Relaxed structures from a DFT study of N on O's site near the interface of Al2O3 on GaN(0001)

They can include metastable forms and reference structures, such as a clean host or a free molecule. Learned potentials proposed many of the starting structures, and made any amorphous part.

A periodic cell (Al52Ga75H4N76O78, charge -1), relaxed in r2SCAN:
285
Lattice="11.4785 0 0 -0.4415 11.47 0 -0.3313 -0.3754 23.6772" pbc="T T T"
N 3.447 0.9 0.009
N 7.866 5.498 0.044
N 8.747 2.457 0.115
N 2.531 4.01 0.092
N 10.96 4.784 0.137
N 0.793 10.075 0.065
N 6.542 0.177 0.246
N 0.346 1.68 0.176
N 4.749 6.267 0.177
N 6.962 8.554 0.158
N 3.902 9.37 0.192
N 1.683 7.063 0.264
N 10.044 7.826 0.299
N 9.157 10.887 0.295
Ga 5.163 1.494 0.694
Ga 2.085 2.175 0.677
Ga 10.544 2.942 0.732
Ga 7.373 3.733 0.679
Ga 2.538 10.64 0.749
Ga 4.31 4.463 0.758
Ga 1.227 5.237 0.81
Ga 9.585 5.991 0.81
Ga 6.56 6.748 0.775
Ga 3.479 7.577 0.821
Ga 0.338 8.363 0.847
Ga 5.669 9.833 0.828
Ga 10.985 11.414 0.772
Ga 8.312 0.735 0.854
Ga 8.692 9.09 0.888
N 5.196 1.446 2.683
N 2.129 2.209 2.695
N 10.498 2.981 2.732
N 7.399 3.732 2.683
N 4.313 4.494 2.723
N 6.533 6.788 2.738
N 2.544 10.625 2.719
N 8.292 0.693 2.786
N 1.232 5.265 2.754
N 9.614 6.017 2.762
N 3.439 7.566 2.761
N 0.356 8.326 2.783
N 8.723 9.089 2.814
N 5.65 9.857 2.768
N 10.953 11.363 2.756
Ga 3.433 0.944 3.342
Ga 0.357 1.698 3.327
Ga 5.646 3.219 3.337
Ga 6.515 0.188 3.37
Ga 8.738 2.489 3.366
Ga 2.552 3.972 3.362
Ga 10.943 4.742 3.384
Ga 7.845 5.499 3.361
Ga 4.765 6.275 3.357
Ga 1.674 7.042 3.396
Ga 10.06 7.803 3.392
Ga 6.959 8.57 3.404
Ga 3.869 9.362 3.372
Ga 0.793 10.116 3.4
Ga 9.189 10.886 3.395
N 6.521 0.18 5.324
N 3.429 0.934 5.311
N 0.35 1.692 5.314
N 8.74 2.469 5.333
N 5.646 3.225 5.303
N 2.543 3.986 5.329
N 10.945 4.75 5.347
N 7.851 5.516 5.318
N 4.761 6.29 5.316
N 1.667 7.041 5.349
N 10.064 7.806 5.347
N 3.87 9.355 5.328
N 6.967 8.586 5.352
N 0.788 10.102 5.353
N 9.184 10.879 5.353
Ga 5.188 1.446 5.948
Ga 4.316 4.499 5.926
Ga 6.533 6.794 5.949
Ga -0.084 -0.082 5.982
Ga 8.292 0.68 5.96
Ga 2.103 2.198 5.965
Ga 10.514 2.959 5.97
Ga 7.41 3.736 5.952
Ga 1.226 5.259 5.987
Ga 9.614 6.021 5.965
Ga 3.434 7.567 5.95
Ga 0.347 8.32 5.985
Ga 8.748 9.091 5.973
Ga 5.636 9.869 5.958
Ga 2.547 10.629 5.973
N -0.073 -0.097 7.947
N 8.293 0.668 7.918
N 5.177 1.449 7.899
N 2.098 2.198 7.935
N 10.52 2.95 7.941
N 7.416 3.738 7.906
N 4.315 4.511 7.874
N 9.608 6.019 7.919
N 6.543 6.812 7.896
N 3.427 7.573 7.903
N 0.348 8.31 7.943
N 8.766 9.088 7.926
N 5.633 9.88 7.909
N 2.535 10.627 7.926
N 1.218 5.259 7.964
Ga 8.739 2.45 8.538
Ga 5.636 3.233 8.502
Ga 2.572 3.976 8.538
Ga 4.769 6.3 8.486
Ga 6.979 8.615 8.513
Ga 3.865 9.363 8.538
Ga 6.512 0.202 8.555
Ga 3.424 0.931 8.579
Ga 0.351 1.667 8.622
Ga 10.905 4.745 8.575
Ga 7.844 5.527 8.555
Ga 1.678 7.055 8.573
Ga 10.067 7.786 8.583
Ga 0.791 10.082 8.607
Ga 9.196 10.878 8.572
N 5.631 3.255 10.429
N 4.782 6.322 10.409
N 6.989 8.665 10.446
N 6.486 0.251 10.505
N 3.399 0.926 10.538
N 8.74 2.452 10.479
N 2.601 3.975 10.502
N 7.815 5.533 10.519
N 10.071 7.752 10.539
N 3.854 9.375 10.48
N 9.217 10.885 10.521
N 0.346 1.634 10.624
N 10.876 4.743 10.553
N 1.698 7.03 10.56
N 0.803 10.019 10.574
Ga 7.392 3.719 11.045
Ga 1.225 5.217 10.999
Ga 10.476 2.927 11.137
Ga 4.377 4.559 11.063
Ga 6.512 6.868 11.067
Ga 3.49 7.587 11.085
Ga 8.773 9.109 11.088
Ga 5.633 9.922 11.058
Ga 8.281 0.668 11.171
Ga 5.145 1.524 11.168
Ga 2.123 2.214 11.2
Ga 2.539 10.613 11.204
Ga 9.536 6.019 11.272
Ga 0.34 8.239 11.251
Ga -0.511 11.27 11.29
H 8.318 0.611 12.704
O 1.103 5.035 12.832
O 6.585 7.382 12.831
O 4.783 1.953 12.94
O 7.312 3.373 12.87
O 4.775 4.788 12.905
O 3.879 7.506 12.887
O 9.071 8.964 12.917
O 5.336 9.993 12.874
O 1.834 2.461 13.038
O 10.392 3.006 13.074
O 9.035 6.13 13.129
O -0.25 10.707 13.084
O 2.558 10.84 13.089
O 0.225 7.86 13.162
Al 5.6 3.321 13.738
Al 8.143 7.671 13.662
Al 0.505 3.596 13.785
Al 5.296 8.377 13.804
Al 8.724 2.903 13.874
Al 4.021 6.063 13.918
Al 0.834 6.382 13.936
Al 4.167 10.886 13.935
Al 10.566 9.207 14.066
Al 1.128 11.156 14.296
Al 2.842 2.417 14.521
O 8.636 1.332 14.738
O -0.293 5.232 14.818
O 2.421 6.209 14.759
O 6.959 8.623 14.846
Al 9.337 5.735 14.913
O 5.521 0.475 15.003
O 4.11 3.628 14.983
O 4.247 9.415 14.968
O 0.401 0.803 15.14
O 5.079 6.856 15.057
O 9.642 7.63 15.09
O 3.03 0.761 15.215
O 6.635 2.983 15.224
O 8.968 4.015 15.173
O 0.709 9.649 15.229
O 9.434 10.251 15.208
Al 10.133 0.508 15.352
O 1.356 3.16 15.351
Al 7.01 1.177 15.586
O 7.521 5.944 15.633
Al 7.954 9.641 15.936
Al 6.496 7.319 16.124
Al 7.456 4.225 16.283
Al 4.487 0.848 16.498
Al 2.41 6.503 16.509
O 7.24 11.092 16.548
Al 0.615 1.979 16.615
Al -0.166 5.061 16.627
Al 4.342 3.985 16.716
Al 4.063 9.161 16.66
O 10.313 1.451 16.816
O 2.57 8.23 16.839
O 9.719 5.823 16.93
O 0.738 6.488 16.899
Al 0.972 9.134 16.89
Al 9.615 7.605 17.018
O 7.962 8.267 17.069
O 6.14 1.44 17.201
O 3.818 2.389 17.265
O 5.32 8.056 17.345
O 5.922 4.543 17.36
O 3.232 5.233 17.405
O 10.764 8.896 17.414
O 3.974 10.756 17.444
O -0.031 3.547 17.494
O 8.498 3.826 17.764
Al 9.57 2.472 18.014
Al 7.139 0.368 18.073
O 1.503 1.397 18.071
O 1.545 9.879 18.476
O 8.489 1.199 18.73
Al 9.054 5.366 18.689
Al 3.327 2.339 18.966
O 9.677 7.214 18.973
Al 5.058 7.691 19.067
Al 10.258 9.32 19.092
Al 1.498 0.016 19.189
Al 5.892 4.653 19.195
O -0.673 11.04 19.197
O 2.139 3.683 19.319
O 8.658 10.111 19.342
O 5.895 10.805 19.252
Al 0.31 3.482 19.385
O 10.71 4.973 19.406
Al 2.922 5.329 19.381
O 4.643 6.021 19.415
O 3.732 8.826 19.414
Al 4.075 10.673 19.356
O 10.562 2.204 19.497
O 1.672 6.654 19.459
O 3.42 0.63 19.561
Al 1.92 8.464 19.647
Al 9.839 0.506 19.661
O 4.818 3.287 19.662
O 7.534 5.211 19.703
Al -0.21 6.672 19.805
O 6.483 8.105 19.942
Al 7.097 9.699 19.884
O 0.088 8.501 20.053
N 1.466 -0.144 21.178
O 6.744 2.114 21.343
O 0.55 3.672 21.287
O 3.045 5.141 21.302
O 3.95 10.638 21.322
O 9.285 0.616 21.38
O 5.803 4.788 21.537
O 10.766 6.314 21.545
O 2.02 8.691 21.457
H 0.765 0.496 21.573
O 3.427 2.313 21.559
Al 5.248 2.955 21.569
O 8.971 3.864 21.581
O 7.236 9.761 21.648
Al 3.168 0.494 21.728
Al 7.605 5.13 21.657
O 8.012 6.924 21.727
O 4.813 7.653 21.745
O 10.015 9.257 21.747
Al 0.454 9.602 21.806
Al 8.361 2.133 21.909
Al 2.233 3.65 21.891
Al 10.615 4.514 21.945
Al 6.623 8.073 21.899
Al 4.471 5.904 21.995
Al 3.648 9.02 22.016
Al 9.622 7.523 22.151
Al 8.765 10.487 22.157
H 6.246 -0.221 22.902
H 1.341 6.711 22.92
N 5.272 2.872 23.662

A periodic cell (Al52Ga75H4N76O78, net moment 1 μB), relaxed in r2SCAN:
285
Lattice="11.4785 0 0 -0.4415 11.47 0 -0.3313 -0.3754 23.6772" pbc="T T T"
N 3.453 0.899 0.031
N 8.763 2.453 0.136
N 2.549 3.99 0.062
N 10.975 4.77 0.139
N 7.883 5.491 0.054
N 0.805 10.047 0.128
N 6.558 0.173 0.244
N 0.357 1.673 0.229
N 4.76 6.27 0.177
N 6.975 8.557 0.154
N 3.914 9.372 0.184
N 1.696 7.048 0.265
N 10.053 7.812 0.321
N 9.176 10.887 0.296
Ga 5.186 1.484 0.701
Ga 2.168 2.19 0.728
Ga 7.379 3.735 0.696
Ga 10.503 2.99 0.785
Ga 4.325 4.469 0.755
Ga 1.249 5.226 0.805
Ga 9.594 5.986 0.826
Ga 6.573 6.75 0.777
Ga 3.491 7.579 0.823
Ga 5.678 9.828 0.83
Ga 2.556 10.626 0.771
Ga 10.986 11.328 0.831
Ga 8.321 0.724 0.866
Ga 0.348 8.326 0.878
Ga 8.698 9.082 0.895
N 5.2 1.442 2.684
N 2.123 2.202 2.697
N 10.512 2.966 2.738
N 7.405 3.725 2.689
N 4.316 4.487 2.718
N 1.241 5.254 2.749
N 6.541 6.784 2.737
N 2.553 10.619 2.733
N 8.298 0.687 2.792
N 9.621 6.004 2.772
N 3.445 7.561 2.761
N 0.36 8.313 2.804
N 8.73 9.086 2.819
N 5.656 9.852 2.768
N 10.961 11.367 2.772
Ga 5.649 3.215 3.346
Ga 6.518 0.18 3.38
Ga 3.443 0.934 3.356
Ga 0.363 1.692 3.376
Ga 8.736 2.48 3.383
Ga 2.56 3.972 3.376
Ga 10.954 4.741 3.398
Ga 7.847 5.494 3.375
Ga 4.771 6.271 3.362
Ga 1.685 7.032 3.408
Ga 10.06 7.794 3.409
Ga 6.962 8.565 3.414
Ga 3.879 9.353 3.385
Ga 0.805 10.102 3.417
Ga 9.185 10.878 3.415
N 6.519 0.176 5.328
N 3.428 0.93 5.315
N 0.348 1.687 5.332
N 8.738 2.465 5.34
N 5.645 3.221 5.305
N 2.544 3.979 5.333
N 7.847 5.511 5.326
N 4.762 6.285 5.317
N 3.871 9.348 5.334
N 10.944 4.743 5.351
N 1.669 7.033 5.354
N 10.059 7.8 5.356
N 6.965 8.582 5.356
N 0.786 10.096 5.358
N 9.181 10.873 5.361
Ga 4.319 4.496 5.936
Ga 11.39 -0.094 5.996
Ga 8.287 0.676 5.974
Ga 5.189 1.443 5.956
Ga 2.106 2.194 5.981
Ga 10.507 2.957 5.986
Ga 7.405 3.733 5.968
Ga 1.225 5.254 5.997
Ga 9.609 6.016 5.976
Ga 6.53 6.791 5.963
Ga 3.436 7.56 5.961
Ga 0.344 8.311 5.993
Ga 8.742 9.084 5.987
Ga 5.636 9.865 5.971
Ga 2.547 10.621 5.978
N -0.083 -0.107 7.947
N 8.284 0.664 7.926
N 5.171 1.448 7.901
N 2.091 2.192 7.941
N 10.507 2.947 7.944
N 7.404 3.736 7.92
N 4.313 4.508 7.879
N 9.597 6.015 7.925
N 6.533 6.811 7.909
N 3.423 7.567 7.909
N 0.339 8.303 7.945
N 8.754 9.082 7.935
N 5.627 9.881 7.918
N 2.529 10.619 7.924
N 1.209 5.255 7.965
Ga 5.624 3.227 8.52
Ga 2.567 3.976 8.533
Ga 4.763 6.296 8.502
Ga 6.968 8.614 8.532
Ga 3.859 9.359 8.545
Ga 6.502 0.202 8.57
Ga 3.421 0.919 8.576
Ga 0.334 1.659 8.616
Ga 8.727 2.446 8.55
Ga 10.894 4.743 8.581
Ga 7.834 5.526 8.572
Ga 1.672 7.052 8.578
Ga 10.057 7.782 8.591
Ga 0.784 10.075 8.607
Ga 9.185 10.872 8.581
N 4.768 6.318 10.428
N 6.465 0.261 10.52
N 3.393 0.91 10.529
N 8.722 2.449 10.488
N 5.609 3.246 10.454
N 2.592 3.974 10.488
N 7.798 5.534 10.537
N 10.054 7.75 10.543
N 6.968 8.671 10.465
N 3.845 9.374 10.481
N 9.201 10.88 10.523
N 0.319 1.623 10.604
N 10.86 4.741 10.553
N 1.689 7.027 10.561
N 0.791 10.011 10.565
Ga 1.212 5.212 10.984
Ga 2.103 2.198 11.131
Ga 10.46 2.924 11.133
Ga 7.376 3.717 11.054
Ga 4.358 4.556 11.08
Ga 6.495 6.875 11.089
Ga 3.478 7.593 11.089
Ga 8.757 9.107 11.098
Ga 5.612 9.935 11.083
Ga 8.267 0.662 11.185
Ga 5.112 1.521 11.192
Ga 2.522 10.599 11.205
Ga 9.523 6.022 11.286
Ga 0.325 8.235 11.251
Ga -0.525 11.255 11.286
H 8.302 0.576 12.713
O 1.098 5.006 12.813
O 7.289 3.352 12.876
O 4.764 4.783 12.933
O 6.55 7.398 12.857
O 3.877 7.55 12.894
O 9.045 8.957 12.925
O 5.293 10.058 12.893
O 4.683 1.976 12.99
O 1.848 2.409 12.954
O 10.396 3.009 13.073
O 9.016 6.138 13.145
O 0.206 7.822 13.143
O -0.267 10.647 13.064
O 2.522 10.815 13.081
Al 0.564 3.53 13.713
Al 8.114 7.675 13.678
Al 5.605 3.322 13.776
Al 5.277 8.451 13.818
Al 8.722 2.933 13.885
Al 4.054 6.105 13.899
Al 0.852 6.362 13.908
Al 4.106 10.967 13.989
Al 10.542 9.178 14.07
Al 1.093 11.079 14.285
Al 2.961 2.338 14.362
O 8.634 1.342 14.705
O 2.448 6.168 14.72
O -0.27 5.295 14.848
Al 9.366 5.765 14.922
O 6.945 8.65 14.862
O 5.56 0.512 15.034
O 4.156 3.542 15.03
O 4.261 9.479 14.997
O 0.402 0.805 15.05
O 5.054 6.887 15.095
O 9.601 7.657 15.112
O 3.117 0.704 15.161
O 6.676 3 15.237
O 1.452 3.139 15.226
O 8.965 4.06 15.17
O 0.671 9.554 15.215
O 9.433 10.28 15.201
Al 10.142 0.541 15.301
Al 7.046 1.201 15.604
O 7.525 5.982 15.699
Al 7.959 9.672 15.931
Al 6.483 7.356 16.144
Al 7.462 4.252 16.29
Al 2.52 6.52 16.445
Al 4.518 0.882 16.53
Al 0.635 2.072 16.459
Al -0.091 5.213 16.637
O 7.275 11.126 16.57
O 10.319 1.623 16.69
Al 4.323 3.937 16.749
Al 4.101 9.215 16.685
O 0.784 6.744 16.779
O 2.687 8.212 16.798
Al 0.936 8.808 16.812
O 9.766 5.864 16.958
Al 9.549 7.637 17.061
O 7.929 8.33 17.105
O 6.19 1.477 17.235
O 3.852 2.362 17.403
O 0.194 3.692 17.446
O 5.91 4.529 17.373
O 3.194 5.211 17.406
O 5.34 8.098 17.381
O 10.713 8.914 17.431
O 3.996 10.798 17.507
O 1.475 1.286 17.75
O 8.522 3.842 17.768
Al 9.545 2.453 17.996
Al 7.176 0.387 18.097
O 1.526 9.728 18.376
Al 9.078 5.368 18.701
Al 1.593 -0.047 18.776
O 8.57 1.162 18.758
O 9.659 7.195 19.012
Al 3.479 2.35 19.146
Al 5.077 7.702 19.088
Al 10.348 9.36 19.114
Al 5.931 4.663 19.192
Al 0.365 3.518 19.326
O 5.939 10.811 19.276
O 10.645 2.223 19.4
O 2.208 3.632 19.375
O 10.732 4.971 19.413
Al 2.929 5.335 19.369
O 4.658 6.017 19.406
O 1.652 6.629 19.433
O 8.772 10.159 19.407
Al 4.103 10.663 19.402
O -0.488 11.059 19.355
O 3.738 8.829 19.455
O 3.238 0.552 19.556
Al 9.973 0.544 19.714
O 4.943 3.261 19.725
O 7.558 5.208 19.72
Al 1.92 8.44 19.66
Al -0.229 6.671 19.839
O 6.517 8.123 19.945
Al 7.176 9.704 19.867
O 0.098 8.48 20.08
O 0.557 3.659 21.279
O 3.065 5.143 21.292
O 3.952 10.667 21.32
O 9.38 0.654 21.423
O 6.774 2.065 21.383
N 1.352 -0.121 21.547
O 3.46 2.285 21.484
O 2.023 8.647 21.475
Al 5.309 2.95 21.618
O 8.986 3.851 21.587
O 5.827 4.791 21.569
O 10.771 6.3 21.57
O 7.281 9.774 21.64
Al 3.097 0.476 21.74
Al 7.623 5.135 21.67
O 8.019 6.922 21.742
O 4.833 7.66 21.737
Al 2.251 3.636 21.842
O 10.036 9.226 21.791
Al 8.387 2.13 21.932
Al 10.63 4.504 21.939
Al 6.643 8.089 21.893
Al 0.447 9.584 21.862
Al 4.489 5.91 21.995
Al 3.651 9.025 22.002
Al 9.626 7.508 22.175
Al 8.811 10.488 22.151
H 6.264 -0.218 22.899
H 0.07 1.206 22.883
H 1.351 6.712 22.923
N 5.282 2.866 23.665

A periodic cell (Al52Ga75H4N76O78, charge +1), relaxed in r2SCAN:
285
Lattice="11.4785 0 0 -0.4415 11.47 0 -0.3313 -0.3754 23.6772" pbc="T T T"
N 3.428 0.901 0.002
N 7.854 5.498 0.048
N 8.735 2.46 0.116
N 2.521 4.009 0.07
N 10.946 4.785 0.12
N 0.783 10.074 0.066
N 6.532 0.177 0.238
N 0.333 1.685 0.199
N 4.739 6.269 0.179
N 6.953 8.556 0.158
N 3.891 9.37 0.183
N 1.674 7.062 0.257
N 10.031 7.827 0.306
N 9.147 10.894 0.285
Ga 5.158 1.493 0.681
Ga 2.154 2.202 0.699
Ga 7.348 3.741 0.674
Ga 4.305 4.469 0.745
Ga 2.533 10.635 0.738
Ga 8.294 0.734 0.848
Ga 10.472 3.009 0.763
Ga 1.218 5.241 0.791
Ga 9.567 5.999 0.803
Ga 6.548 6.752 0.771
Ga 3.47 7.58 0.814
Ga 0.328 8.351 0.843
Ga 5.655 9.832 0.818
Ga 10.959 11.335 0.799
Ga 8.674 9.089 0.883
N 5.183 1.444 2.676
N 2.107 2.205 2.676
N 10.499 2.972 2.722
N 7.393 3.73 2.682
N 4.301 4.491 2.715
N 1.223 5.262 2.741
N 6.526 6.788 2.736
N 2.535 10.623 2.712
N 10.948 11.375 2.746
N 8.283 0.693 2.78
N 9.608 6.013 2.758
N 3.43 7.565 2.756
N 0.347 8.326 2.779
N 8.717 9.093 2.811
N 5.641 9.857 2.761
Ga 3.428 0.936 3.34
Ga 5.638 3.216 3.333
Ga 6.505 0.184 3.368
Ga 0.35 1.697 3.358
Ga 8.725 2.485 3.37
Ga 2.544 3.976 3.359
Ga 10.939 4.747 3.385
Ga 7.837 5.497 3.362
Ga 4.758 6.272 3.354
Ga 1.669 7.04 3.393
Ga 10.051 7.801 3.391
Ga 6.951 8.569 3.403
Ga 3.864 9.357 3.369
Ga 0.792 10.11 3.401
Ga 9.175 10.884 3.399
N 6.514 0.181 5.319
N 3.418 0.935 5.303
N 0.342 1.691 5.318
N 8.736 2.469 5.328
N 5.639 3.224 5.296
N 2.534 3.982 5.32
N 10.937 4.747 5.341
N 7.843 5.515 5.315
N 4.754 6.29 5.31
N 1.658 7.04 5.343
N 10.055 7.806 5.343
N 6.96 8.587 5.347
N 3.861 9.356 5.323
N 0.778 10.103 5.346
N 9.179 10.88 5.348
Ga 5.179 1.448 5.947
Ga 4.309 4.5 5.927
Ga 11.384 -0.084 5.994
Ga 8.282 0.682 5.966
Ga 2.097 2.2 5.975
Ga 10.503 2.963 5.982
Ga 7.401 3.738 5.956
Ga 1.217 5.259 5.99
Ga 9.604 6.023 5.97
Ga 6.524 6.796 5.952
Ga 3.425 7.567 5.952
Ga 0.336 8.32 5.99
Ga 8.738 9.092 5.978
Ga 5.628 9.871 5.961
Ga 2.537 10.629 5.975
N -0.078 -0.101 7.947
N 8.291 0.665 7.916
N 5.171 1.446 7.891
N 2.093 2.195 7.934
N 10.516 2.948 7.939
N 7.412 3.735 7.904
N 4.312 4.508 7.868
N 9.604 6.016 7.917
N 6.539 6.811 7.894
N 3.423 7.57 7.897
N 0.342 8.307 7.94
N 8.761 9.087 7.925
N 5.628 9.879 7.905
N 2.527 10.624 7.92
N 1.213 5.256 7.957
Ga 8.738 2.446 8.549
Ga 5.634 3.227 8.508
Ga 2.571 3.974 8.543
Ga 4.768 6.296 8.491
Ga 6.976 8.612 8.524
Ga 3.861 9.358 8.542
Ga 6.51 0.2 8.561
Ga 3.422 0.923 8.585
Ga 0.345 1.662 8.633
Ga 10.902 4.743 8.585
Ga 7.841 5.524 8.566
Ga 1.675 7.051 8.58
Ga 10.062 7.782 8.593
Ga 0.786 10.077 8.62
Ga 9.193 10.874 8.587
N 5.629 3.248 10.43
N 4.78 6.32 10.408
N 6.983 8.668 10.45
N 6.484 0.254 10.502
N 3.397 0.917 10.532
N 8.742 2.447 10.481
N 2.602 3.973 10.495
N 7.811 5.532 10.523
N 10.064 7.749 10.539
N 3.85 9.374 10.473
N 9.217 10.883 10.528
N 0.341 1.629 10.618
N 10.873 4.741 10.552
N 1.697 7.027 10.555
N 0.796 10.013 10.576
Ga 1.222 5.214 11.004
Ga 7.39 3.717 11.053
Ga 4.375 4.556 11.069
Ga 6.507 6.87 11.085
Ga 3.487 7.589 11.09
Ga 8.767 9.109 11.105
Ga 5.625 9.928 11.071
Ga 8.276 0.669 11.188
Ga 5.135 1.521 11.178
Ga 2.119 2.208 11.19
Ga 10.475 2.927 11.152
Ga 2.531 10.605 11.214
Ga 9.533 6.019 11.289
Ga 0.333 8.232 11.261
Ga -0.514 11.269 11.314
H 8.312 0.593 12.718
O 1.108 5.027 12.828
O 6.587 7.396 12.841
O 4.753 1.954 12.95
O 7.319 3.348 12.866
O 4.805 4.791 12.896
O 3.898 7.521 12.881
O 9.075 8.962 12.925
O 5.321 10.027 12.876
O 1.84 2.444 13.014
O 10.406 3.004 13.081
O 9.04 6.129 13.135
O 0.221 7.84 13.148
O -0.252 10.711 13.1
O 2.545 10.816 13.082
Al 5.613 3.315 13.745
Al 8.145 7.672 13.681
Al 0.533 3.585 13.787
Al 5.299 8.416 13.811
Al 8.736 2.909 13.889
Al 4.059 6.075 13.902
Al 0.856 6.38 13.933
Al 4.145 10.934 13.957
Al 10.567 9.198 14.087
Al 1.135 11.103 14.324
Al 2.891 2.376 14.467
O 8.673 1.336 14.746
O 2.455 6.188 14.729
O -0.259 5.236 14.833
Al 9.363 5.742 14.921
O 6.962 8.641 14.852
O 5.569 0.49 15.004
O 4.133 3.61 14.966
O 4.26 9.448 14.97
O 5.081 6.872 15.069
O 9.627 7.635 15.097
O 3.102 0.713 15.171
O 0.458 0.756 15.219
O 6.663 2.989 15.218
O 8.97 4.036 15.173
O 0.697 9.565 15.213
O 9.446 10.268 15.219
O 1.41 3.123 15.317
Al 10.174 0.524 15.382
Al 7.049 1.189 15.593
O 7.539 5.97 15.661
Al 7.962 9.66 15.936
Al 6.498 7.34 16.135
Al 7.455 4.245 16.274
Al 4.53 0.857 16.497
Al 2.479 6.529 16.463
Al 0.666 2.032 16.631
Al -0.099 5.163 16.639
O 7.266 11.111 16.565
Al 4.328 3.982 16.697
Al 4.097 9.195 16.661
O 10.345 1.568 16.797
O 0.761 6.68 16.774
O 2.652 8.228 16.829
O 9.762 5.836 16.949
Al 0.951 8.938 16.854
Al 9.576 7.612 17.035
O 7.947 8.298 17.087
O 6.167 1.467 17.208
O 3.82 2.384 17.245
O 5.905 4.551 17.34
O 3.191 5.218 17.393
O 5.336 8.08 17.36
O 10.723 8.898 17.418
O 0.14 3.661 17.498
O 4.01 10.777 17.462
O 8.493 3.846 17.762
Al 9.507 2.463 18.025
Al 7.134 0.369 18.081
O 1.546 1.433 18.114
O 1.519 9.814 18.417
Al 9.053 5.368 18.702
O 8.492 1.18 18.754
Al 3.286 2.32 18.93
O 9.653 7.191 18.995
Al 5.053 7.699 19.068
Al 10.286 9.362 19.079
Al 1.543 -0.031 19.154
Al 5.875 4.652 19.165
O -0.649 11.082 19.185
O 5.918 10.798 19.265
Al 0.322 3.492 19.367
O 2.154 3.686 19.389
Al 2.908 5.344 19.371
O 4.628 6.025 19.403
O 1.634 6.656 19.422
O 3.73 8.836 19.449
O 8.697 10.128 19.411
Al 4.105 10.675 19.37
O 10.551 2.237 19.465
O 10.693 4.964 19.464
O 3.455 0.628 19.562
Al 1.909 8.47 19.64
Al 9.869 0.533 19.683
O 4.812 3.283 19.651
O 7.513 5.203 19.703
Al -0.236 6.682 19.826
O 6.484 8.099 19.948
Al 7.117 9.684 19.876
O 0.068 8.508 20.068
N 1.57 -0.304 21.088
O 0.526 3.623 21.31
O 3.02 5.173 21.307
O 3.968 10.64 21.343
O 9.334 0.645 21.418
O 6.726 2.087 21.35
Al 5.233 2.949 21.522
O 5.785 4.779 21.549
O 2.011 8.622 21.474
O 3.428 2.311 21.57
O 8.947 3.861 21.584
Al 7.582 5.131 21.636
O 10.768 6.325 21.57
Al 3.16 0.494 21.694
O 8 6.917 21.736
O 7.228 9.763 21.65
Al 2.232 3.653 21.837
O 4.814 7.649 21.753
O 10.011 9.249 21.78
Al 0.441 9.57 21.784
Al 8.34 2.139 21.902
Al 10.597 4.52 21.902
Al 6.614 8.073 21.889
Al 4.462 5.905 21.989
Al 3.64 9.011 21.994
Al 8.759 10.481 22.136
Al 9.606 7.521 22.154
H 6.231 -0.222 22.893
H -0.009 1.28 22.854
H 1.337 6.719 22.913
N 5.261 2.869 23.665
